Calculated properties

HISS gives PbO [P212121] a calculated band-gap energy of 3.2 eV. As measured, PbO (tetragonal, P4/nmm) has a band gap of 1.9 eV (indirect). PET-OMat-S (machine-learned potential) gives neutral antisite niobium on the ruthenium sublattice in Nb3MoRu2 [P4/mmm] (24-atom cell, from the pure elements) a defect formation enthalpy ΔH_f of -0.1 eV. LDA+U+SOC predicts that a (001)-oriented film of SrMgZn (about 8 Å thick (on the ordered crystal's own axes)) has an electronic density of states near the Fermi level (within about 0.2 eV) of 0.753 states/eV per atom. HSE gives a neutral tantalum vacancy defect (site 2 of 3) in ZrTa5Mo6 [C2/m] (24-atom cell, from the pure elements) (remark: doubtful: it includes the strain energy of another functional's geometry) a defect formation enthalpy ΔH_f of 5.0 eV.